Simulation summary

The band of the torsion of OH bonded to Ga (one mode per cell) at the reacting site after the step O-HfCl3* + H2O → O-HfCl2(OH)* + HCl (earlier: HfCl4 binds at O-H and loses Cl as HCl) on OH-terminated amorphous InGaZnO4 (6.9 OH nm⁻²) (1.2 nm² cell) was studied in rev-vdW-DF2 (remark: such values missed their lab check in r2SCAN+rVV10; one small patch, and a learned potential made the glass; other bonds also changed, which the equation doesn't show; the product may have lower forms), where its wave number (harmonic) equals 448 cm-1.
Within r2SCAN+rVV10, the band of the antisymmetric C-H stretch of CH3 bonded to Al (4 modes per cell) at the reacting site after the step O-SiMe3* + AlMe3 → O-AlMe2* + SiMe4 (earlier: SiMe3(NMe2) binds at O-H and loses NMe2 as HNMe2) on hydroxyl-terminated α-Al2O3(0001) (15.3 μ-OH/nm²) (1.4 nm² cell) (remark: such values missed their lab check in r2SCAN+rVV10; the product may have lower forms) is found to have an ω_harm (intensity-weighted mean) of 3055 cm-1, a Morse-estimated fundamental ν01 of 2926 cm-1 and a ν̃_harm with H replaced by ²H of 2256 cm-1.
The band of the rock of BH2 bonded to Ge (one mode per cell) at the reacting site after the step BH3(g) → BH2* + H* (at two bonded surface atoms (bare Ge and bare Ge)) on otherwise H-passivated (110) surface of Ge (1.4 nm² cell) was studied in rev-vdW-DF2 (remark: the product may have lower forms), where its wave number (harmonic) equals 600 cm-1.
A substitutional calcium impurity at the aluminum site next to a substitutional boron impurity at the aluminum site in wurtzite AlN (charge 0, Cs symmetry, local vibrational mode: the highest of 2, mainly a stretch of N-B) was studied in DFT (r2SCAN), where its wave number within the harmonic approximation equals 1146 cm-1, its harmonic local-mode frequency with boron-10 substituted for the defect's boron-11 atom equals 1179 cm-1 and its harmonic wavenumber after ¹⁴N → ¹⁵N isotope substitution at an N site 1.44 Å from the defect B atom equals 1132 cm-1.
Within DFT (PBEsol), the band of the symmetric C-H stretch of CH2 bonded to C and three Ru (one mode per cell) at the reacting site after the step ZnEt* → Zn* + Et* (earlier: ZnEt2 dissociates at its bond to Et) on Ru(0001) (clean) (1.0 nm² cell) (remark: such values missed their lab check in r2SCAN+rVV10; the product may have lower forms) is found to have a wave number (harmonic) of 2167 cm-1.
A gain peak (mostly the symmetric C-H stretch of CH3 bonded to N) in the infrared difference spectrum (after less before, reacting groups only, field normal to the surface, 20 cm-1 line width) of the step SiMe3(NMe2) → SiMe3* + NMe2* on pristine GaN(10-10) (1.0 nm² cell) was studied in r2SCAN+rVV10 (remark: the product may have lower forms), where its wave number (harmonic) equals 2924 cm-1.
Within r2SCAN+rVV10, the band of the bend of OH bonded to Si (mixed with the motion of the slab's own bonds; the 3rd highest in wavenumber of 3 such; one mode per cell) at the reacting site before the step O-H* + O-MoOCl3* → (O)2MoOCl2* + HCl (earlier: MoOCl4 binds at O-H and loses Cl as HCl) on OH-terminated amorphous SiO2 (4.1 OH nm⁻²) (1.5 nm² cell) (remark: such values missed their lab check in r2SCAN+rVV10; one small patch, and a learned potential made the glass) is found to have a wave number (harmonic) of 832 cm-1.
A substitutional tellurium impurity at the phosphorus site next to a substitutional silicon impurity at the gallium site in zinc-blende GaP (charge 0, C3v symmetry, local vibrational mode: the highest of 3, 2-fold degenerate) was studied in RPBE at r2SCAN's lattice, where its harmonic frequency calculated in the 64-atom host supercell with one k-point equals 454 cm-1.
Within r2SCAN+rVV10, the band of the bend of OH bonded to two Hf (the 3rd highest in wavenumber of 5 such; 2 modes per cell) at the reacting site after the step O-H* + O-HfCl3* → (O)2HfCl2* + HCl (earlier: HfCl4 binds at O-H and loses Cl as HCl) on OH-terminated amorphous HfO2 (6.7 OH nm⁻²) (1.2 nm² cell) (remark: such values missed their lab check in r2SCAN+rVV10; one small patch, and a learned potential made the glass; the product may have lower forms) is found to have an ω_harm (intensity-weighted mean) of 795 cm-1 and a ν̃_harm with H replaced by ²H of 599 cm-1.
A substitutional copper impurity at the zinc site next to a substitutional aluminum impurity at the zinc site in B4 ZnO (charge +1, Cs symmetry, local vibrational mode: the 7th highest of 7, in a phonon gap) was studied in DFT (r2SCAN) (remark: its lab check passed, but had no case like this), where its wave number within the harmonic approximation equals 307 cm-1.
A substitutional tin impurity at the gallium site next to a substitutional silicon impurity at the arsenic site in zinc-blende GaAs (charge 0, C3v symmetry, local vibrational mode: the 2nd highest of 2, mainly a stretch of Sn-Si) was studied in RPBE at r2SCAN's lattice, where its harmonic frequency calculated in the 64-atom host supercell with one k-point equals 368 cm-1.
Within r2SCAN+rVV10, the band of the O-C stretch of CH3 bonded to O (one mode per cell) at the reacting site before the step OMe* → O* + CH3* (earlier: OMe is adsorbed alone) on Mo(110) (clean) (1.1 nm² cell) (remark: such values missed their lab check in r2SCAN+rVV10) is found to have a wave number (harmonic) of 1005 cm-1 and a ν̃_harm with H replaced by ²H of 992 cm-1.
Within DFT (r2SCAN), interstitial hydrogen next to a substitutional silicon impurity at the yttrium site in cubic Y2O3 (charge 0, C3 symmetry, local vibrational mode: the 4th highest of 4) (remark: its lab check passed, but had no case like this; the structure may be metastable in r2SCAN) is found to have a wave number within the harmonic approximation of 767 cm-1 and a harmonic vibrational frequency with silicon-30 substituted for the defect's silicon-28 atom of 763 cm-1.
Within DFT (PBEsol), the band of the skeletal bend at N bonded to two C and two Rh (mixed with the symmetric Rh-N stretch of N bonded to two C and two Rh; rock of CH3 bonded to N; the higher in wavenumber of 2 such; one mode per cell) at the reacting site before the step NMe2* + H* → HNMe2 (earlier: HNMe2 dissociates at a bond to H) on Rh(111) (clean) (1.0 nm² cell) (remark: such values missed their lab check in r2SCAN+rVV10) is found to have a wave number (harmonic) of 507 cm-1.
Within PBEsol at r2SCAN's lattice, antisite silicon on the hafnium sublattice next to antisite silicon on the hafnium sublattice in HfSiO4 (I4_1/amd, no. 141) (charge +2, C1 symmetry, local vibrational mode: the highest of 4 found about its light atoms, in a phonon gap) (remark: its lab check passed, but had no case like this; further local modes may be missing) is found to have a wave number within the harmonic approximation of 728 cm-1.
The band of the symmetric C-H stretch of CH3 bonded to Ir (one mode per cell) at the reacting site after the step Pt(MeCp)Me3 → Pt(MeCp)Me2* + Me* on bare Ir(111) (1.0 nm² cell) was studied in r2SCAN+rVV10 (remark: such values missed their lab check in r2SCAN+rVV10; other bonds also changed, which the equation doesn't show; the product may have lower forms), where its wave number (harmonic) equals 2985 cm-1, its Morse-estimated fundamental ν01 equals 2851 cm-1 and its ν̃_harm with H replaced by ²H equals 2134 cm-1.